First-principles data

crystal, symmetry, case, method, remark, result
amorphous In-Ga-Zn-O (In:Ga:Zn = 2:3:1), -, "O atom (of a hydroxyl; neighbours Ga at 1.86 Å (which has 4 O), In at 2.11 Å (6 O); H at 1.023 Å; 1.02 Å from the defect) at interstitial H (charge +1; as a hydroxyl; nearest metals Ga at 2.3 Å, In at 2.6 Å, In at 2.7 Å, In at 2.9 Å and In at 2.9 Å), 1 eV broadening, energy scale calibrated to ZnO's measured peak", r2SCAN with half a core hole, not checked against measurements; a learned potential made the glass, "σ_peak (O K-edge absorption, 1st of 3 peaks) 0.59 Mb; cross section at the 2nd of 3 maxima in the O K-edge NEXAFS 0.75 Mb; photoabsorption cross-section σ at the 3rd of 3 O K-edge peaks 1.63 Mb"
zirconium(III) nitride, "Fm-3m, no. 225", "Ar_i migration, at rest Ar takes a site of N and pushes that atom out", RPBE + harmonic transition-state theory on rescaled r2SCAN geometries and vibrations, "not checked against measurements; the small cell strains the interstitial, raising its energy; the small cell strains the saddle, raising its energy; one saddle of the network is mostly a move of host atoms, with an assumed prefactor; most of the impurity would be trapped at vacancies, so a measured diffusivity would be lower", "common logarithm of the diffusion constant in m² s⁻¹ at 100 °C -27.2; common logarithm of the diffusion constant in m² s⁻¹ at 400 °C -18.2; common logarithm of the diffusion constant in m² s⁻¹ at 800 °C -14.1; effective activation energy of diffusivity, −kB d(ln D)/d(1/T), at 400 °C 1.49 eV; log10 of the diffusion pre-exponential factor D0 (m²/s) at 400 °C -7.1"
one adsorbed Re atom on an Au(100) substrate, -, -, RPBE, "the same calculation in r2SCAN+rVV10 missed its lab check on barriers; the adatom is metastable, as it's lower once it enters or rearranges the surface; it may sink or react before it hops", minimum activation energy for surface diffusion by hopping 1.090 eV; barrier for replacement of a surface-layer atom by the adatom (exchange process) 0.008 eV
a shorted capacitor of polar (Pca21) Hf0.5Zr0.5O2 (111) between Ir(111) electrodes, -, "6 cation planes thick, ordered alloy, fcc Ir strained to fit the film, abrupt single-domain model, polarization counted from cubic fluorite, with 1/2 O removed and 1/2 F added for each outermost cation at its top interface", PBEsol on r2SCAN+rVV10 geometries, not checked against measurements, "up-minus-down polarization difference in n-type SBH, averaged over both electrodes 0.03 eV; [E(P↑) − E(P↓)]/A -0.05 J/m^2"
abstraction reaction CoCl2 + SiCl3 → CoCl + SiCl4 in the gas phase, -, -, ωB97X-D3(BJ), -, "reaction entropy ΔSr (298 K, 1 bar) -30.2 J/(mol K); reaction zero-point energy change ΔE_ZPE 2.5 kJ/mol"
4-layer GaS stack in AbbA BccB CbbC AccA stacking order, -, "sites lettered from the bottom, anions in capitals", optB86b-vdW, not checked against measurements, valence band maximum with respect to the top-surface vacuum level -5.886 eV; CBM energy referenced to the top-surface vacuum level -4.091 eV
"SiO2 on strain-free, (001)-oriented Si0.25Ge0.75", -, Ge atom (bonded to 1 Si at 2.40 Å and 2 Ge at 2.52 to 2.54 Å; 0.0 Å from the defect's centre; 0.3 Å into the Si0.25Ge0.75 from the interface) at a Ge dangling bond (backed by two Ge and one Si) (charge -1; 0.3 Å into the Si0.25Ge0.75 from the interface) in a stack, HSE06, one small model of the interface; the alloy is an ordered stand-in, "q_Ge (IAO, ground state) -0.26 e"
CuAl2, I4/mcm, "free-standing 1.12 nm thick (101) film, 18 atomic layers, both faces Al-terminated and cut 0.34 Å above the next Cu layer, with 4.3 O atoms/nm² adsorbed in an ordered layer on the top face", r2SCAN, not checked against measurements; for the clean film: partly reconstructed from the ideal cut, "surface binding energy per adsorbed O atom with respect to ½ O2 (negative if favourable, not ZPE-corrected) -3.72 eV"
methylated silica glass (SiCOH) with three Si atoms per methyl group (simulation cell Si30C10O55H30), -, "reaction Si-CH3 + H2S → Si-SH + CH4 of one molecule with one Si-CH3 bond, at one 1.84 Å bond picked as typical, with the attacked Si bonded to 3 O and 1 C, and the leaving C to 3 H and 1 Si at angles of 107°, 113° and 114° to the bond, at the transition state", r2SCAN+rVV10, the glass is a bond-switching model, net atomic charge on the attacked Si (Bader) 3.14 e; net atomic charge of the leaving C from Bader analysis -0.60 e; QTAIM charge of the molecule's S atom -0.52 e; Bader charge on the transferred H atom 0.19 e
OH on CH2CHCH2-precovered Rh(211) (2.8 CH2CHCH2/nm²), -, 1.07 nm² cell, RPBE//rev-vdW-DF2, the same calculation in rev-vdW-DF2 missed its lab check on clean surfaces, formation energy w.r.t. H2O(g) + H2(g) 0.34 eV; ΔE_ads relative to the clean surface (positive = weaker adsorption) 0.54 eV
alpha-quartz silicon(IV) oxide, -, "C–Al complex (C_Si–Al_Si), net spin 1 μB at charge 0 and 0 μB at charge -1", HSE06, "the carrier changes its orbital on the way; one vibration describes it poorly; such barriers missed their lab check, and real ones can be far lower", "Marcus hole-capture barrier, q = -1 0.00 eV"
"SiOₓ glass (x = 1.5, simulated as Si44O66)", -, "one HF molecule, at one cell's lowest site, centred 2.63 Å from the nearest atom of the undisturbed glass, closest contact H to O 1.70 Å, at rest", r2SCAN+rVV10, the glass is a bond-switching model, "highest harmonic vibrational wavenumber of the guest in the rigid glass 3570 cm^-1; 2nd highest harmonic vibrational wavenumber of the guest in the rigid glass 760 cm^-1; ω_harm of the guest (3rd highest mode, fixed host) 610 cm^-1; 4th highest harmonic frequency of the guest (host atoms fixed) 170 cm^-1; 5th highest harmonic frequency of the guest (host atoms fixed) 90 cm^-1; 6th highest harmonic frequency of the guest (host atoms fixed) 50 cm^-1"
TiN(111) with a complete NH monolayer at the would-be N positions, -, "N atom (in C7H13N2Ti; bonded to 2 H and Ti; accepting an H bond from N, donating an H bond to N) of the adsorbed product of the step N-Ti(C5H5)(NMe2)2* + NH3 → N-Ti(C5H5)(NH2)(NMe2)* + HNMe2 (earlier: TiCp(NMe2)3 binds at N-H and loses NMe2 as HNMe2), coverage 1.08 per nm²", r2SCAN ΔSCF on r2SCAN+rVV10 geometries, not checked against measurements; an idealized termination; the product may have lower forms, "nitrogen 1s chemical shift (initial-state part, relative to nitrogen bonded to 3 H in NH3 vapour, after adding the work function of the surface without adsorbates) -0.88 eV"
gaseous ZrCpMe, -, name: (cyclopentadienyl)(methyl)zirconium, binary-encounter-Bethe (BEB) theory on G0W0 levels//ωB97X-D3(BJ), not checked against measurements, total electron-impact ionization cross section at 50 eV 21.7 Å²; total electron-impact ionization cross section at 70 eV 22.2 Å²; total electron-impact ionization cross section at 100 eV 21.1 Å²; total electron-impact ionization cross section at 200 eV 16.3 Å²; total electron-impact ionization cross section at 500 eV 9.34 Å²; total electron-impact ionization cross section at 1000 eV 5.62 Å²
"initially bare Si(111), with adatoms and rest atoms (2×2), after adsorbing 5.2 F per nm²", -, "removal of one surface atom as SiF2(g), 1.53 nm² cell", RPBE//r2SCAN+rVV10, "not checked against measurements; a rebuilt layer, which a real surface needn't reach; an upper bound", "ΔE_rem (minimum over sites found, any ligands supplied by the surface) 2.00 eV"
zinc-blende gallium monoarsenide, -, "H–vacancy complex (H_i–V_Ga), in its lowest form at each charge", HSE06, the spin is unsure, "formation energy relative to the unstrained crystal at -1.5% hydrostatic volume strain, defect charge 0 -42 meV; formation energy relative to the unstrained crystal at +1.5% hydrostatic volume strain, defect charge 0 25 meV; change in defect formation energy at -2% biaxial strain in the (001) plane, most favorable orientation, charge state 0 -127 meV; change in defect formation energy at +2% biaxial strain in the (001) plane, most favorable orientation, charge state 0 -21 meV; change in defect formation energy at -1% strain under uniaxial stress along [110] for charge state 0, most favorable orientation -39 meV; change in defect formation energy at +1% strain under uniaxial stress along [110] for charge state 0, most favorable orientation -11 meV"
CH3OH on Ir(111) in the presence of preadsorbed Cp (1.9 × 10¹⁴ cm⁻²), -, 1.61 nm² cell, r2SCAN+rVV10//rev-vdW-DF2, the same calculation in rev-vdW-DF2 missed its lab check on clean surfaces; the layer has a lower arrangement that the search missed; the clean surface's cell may differ in width; it binds differently on the clean surface, ΔE_ads relative to the clean surface (positive = weaker adsorption) 0.26 eV
6-cation-layer free-standing (10-10) slab of hexagonal wurtzite AlN (P63mc), -, "3×2 cell, bare, doped with 1 Ga for Al per 92 Å² cell, dopants in the second cation layer", r2SCAN on r2SCAN+rVV10 geometries, not checked against measurements, solution energy (taking up wurtzite GaN and giving off wurtzite AlN) 0.007 eV per Ga; ΔE_vac(doped) − ΔE_vac(undoped) with ΔE_vac taken as dopant-side face minus far face 0.00 eV
unsupported (001) nanosheet comprising 6 cationic layers of t-ZrO2 (P42/nmc), -, "indexed on a 3.6 × 3.6 × 5.2 Å cell, with 1 NH3 taken up on each face per 26 Å² cell", HSE06 on r2SCAN+rVV10 geometries, "not checked against measurements; the film left that phase as it relaxed, and what it became depends on the search; sensitive to the arrangement of H; the k-mesh can miss a band edge", energy from the valence band maximum to the vacuum level (average of both surfaces) 6.07 eV; E_vac − E_CBM averaged over both faces 0.62 eV; calculated energy gap (counting any surface states) 5.45 eV
one Ir interstitial in phosphorus-doped silica glass with one P per eight Si, -, "charge +1, mean over cells' lowest sites", r2SCAN, this method missed its lab check; the glass is a bond-switching model, distance from Ir to its nearest neighbor 1.96 Å
amorphous ternary oxide containing indium and zinc in a mole ratio of 2 to 1, -, "In atom (bonded to 5 O; 3.72 Å from the defect) at interstitial H (charge -1; as H on metal; nearest metals In at 1.7 Å, Zn at 1.8 Å, In at 2.1 Å, In at 3.3 Å and In at 3.4 Å)", r2SCAN, "such values missed their lab check, which had only other elements; a learned potential made the glass; usually not the lowest form at this charge", ¹¹⁵In C_Q -164 MHz; asymmetry parameter η of the electric field gradient tensor 0.49
a bilayer of GaSe-type GaInS2 (S-Ga-In-S from the bottom) on GaSe-type GaInS2 (S-In-Ga-S from the bottom) in AbbA BaaB stacking, -, "sites lettered from the bottom, anions in capitals", HSE06 on r2SCAN+rVV10 geometries, not checked against measurements, "valence band maximum with respect to the top-side vacuum level, at 0.14 of the Γ→K distance -6.864 eV; fraction of the VBM state localized on layer 1 from the bottom 50 %; fraction of the VBM state localized on layer 2 from the bottom 50 %; CBM at Γ vs. vacuum (top surface) -4.344 eV; share of the CBM partial charge density in layer 1 from the bottom 50 %; share of the CBM partial charge density in layer 2 from the bottom 50 %"
Si on Mo's site in a stack of monoclinic HfO2(010) between Mo(110) electrodes, -, "in the electrode's outer plane at interface 1, at a site bonded to 10 Mo + 1 O, 9.4×10¹³ per cm²", r2SCAN, one site in one model; only its sign was checked against measurements, shift in electron barrier height (positive if the EWF increases) 0.02 eV
amorphous In-Ga-Zn-O (In:Ga:Zn = 2:1:3), -, "O atom (bonded to 1 In, 1 Ga and 1 Zn at 1.84 to 2.12 Å), defect-free, quenched sample 7", HSE06 on r2SCAN geometries, such values missed their lab check; a learned potential made the glass, C_Q (e²qQ/h) of ¹⁷O 5.10 MHz
tetragonal rutile tin(IV) oxide, -, "C dopant on an O site (C_O), net spin 1 μB at charge +5 and 0 μB at charge +4, in a metastable form at charge +5", DD-r2SCAN, "it has rearranged away from the named sites; one charge is never the lowest (negative U); the same atoms are lower as another defect; a lower electronic state was found; an unsure charge correction; such barriers missed their lab check, and real ones can be far lower", "ΔEb for e⁻ capture (Marcus), initial charge state +5 0.14 eV; classical activation energy for hole capture at charge +4, from the CC diagram 0.05 eV; Marcus hole-capture barrier, q = +4 0.02 eV"
amorphous In-Ga-Zn-O (In:Ga:Zn = 1:3:6), -, "In atom (bonded to 5 O; 3.53 Å from the defect) at an O vacancy holding two H (charge 0; as two H on metals; the missing O was bonded to 4 Zn; nearest metals Zn at 1.8 Å, Zn at 2.1 Å, Zn at 2.4 Å, Zn at 2.8 Å and Ga at 3.4 Å)", r2SCAN, not checked against measurements; a learned potential made the glass; with the core hole its sign may differ, initial-state ΔBE(In 1s) vs. the In mean in the defect-free film -0.10 eV; initial-state In 1s core-level binding energy shift relative to the same atom in the defect-free structure 0.13 eV
fluorinated (-111) surface of monoclinic ZrO2 with 18.0 F atoms per nm², -, "reaction Zr* + 4 F* + 3 Ga(NMe2)3(g) → Zr vacancy + ZrF(NMe2)3(g) + 3 GaF(NMe2)2(g) at a top Zr atom (originally bonded to 6 F; already out on the surface, 6.4 Å from its lattice site), in a rebuilt form of the surface, 1.33 nm² cell", RPBE//r2SCAN+rVV10, "r2SCAN+rVV10 missed its lab check on which materials etch; the last uptake includes an O atom's return to its site; the surface has many rebuilt forms, and lower ones may exist; the surface is metastable, as it has a lower form", energy of the overall reaction per atom removed 2.01 eV
moly disilicide, "I4/mmm, no. 139", "Ir dissolved, rich limits set by the pure elements or spontaneous vacancies, ignoring other compounds", RPBE on r2SCAN geometries, not checked against measurements; may not be converged with the cell's size; this route is in doubt, "activation energy for interstitial diffusion at equilibrium under Mo-rich conditions, referenced to the most stable site 5.97 eV; activation energy for interstitial diffusion at equilibrium under Si-rich conditions, referenced to the most stable site 7.36 eV"
"bare θ-TaN(0001), ending in Ta", -, "ordered monolayer of the carboxylic acid C5H10O2 (R-COOH → RCOO* + ½ H2, R = butyl)", BEEF-vdW on rev-vdW-DF2 geometries, "this kind of calculation missed its lab check; at one density or more, a carboxylate has bent over, and binds through its carbon too", "surface density that minimises the energy per adsorbed molecule (3.84, 4.48 and 5.38 compared) 3.84 molecules/nm²"
gaseous TaCl4(NMe2), -, name: tetrachloro(dimethylamido)tantalum, G0W0@ωB97X-D3(BJ)//ωB97X-D3(BJ), not checked against measurements, "ionization energy of occupied level 1, counted from the highest, degenerate levels grouped 10.1 eV; ionization energy of occupied level 2, counted from the highest, degenerate levels grouped 10.6 eV; ionization energy of occupied level 3, counted from the highest, degenerate levels grouped 11.3 eV; ionization energy of occupied level 4, counted from the highest, degenerate levels grouped 12.0 eV; ionization energy of occupied level 5, counted from the highest, degenerate levels grouped 12.2 eV; ionization energy of occupied level 6, counted from the highest, degenerate levels grouped 12.9 eV"
InGaZnO4 in the R3m structure with 11.1% Sc occupancy of the Zn positions (dopant density 1.4×10²¹ cm⁻³), -, "crystal with Ga and Zn in separate layers, periodic array of neutral dopants, at the undoped r2SCAN lattice, no spin-orbit coupling", r2SCAN, not checked against measurements, Fermi level relative to the conduction band minimum of the undoped host at the same electron concentration with a jellium background 1.344 eV
4H-carborundum, "P6_3mc, no. 186", "Be dopant on a Si site (Be_Si), 4H polytype, charge 0, spin 1, on the hexagonal site of Si, about Cs symmetry, nucleus: Si with 4 C at 1.87 to 1.90 Å, 1.87 Å from the atom with the most spin, mean of 2 alike, the higher in isotropic coupling's size of 2 such", PBEsol on HSE06 geometries, the isotropic part lacks core polarization, isotropic HFCC of ²⁹Si 7.02 MHz; axial spin-dipolar term b of the ²⁹Si A-tensor (A∥ = a_iso + 2b) -0.73 MHz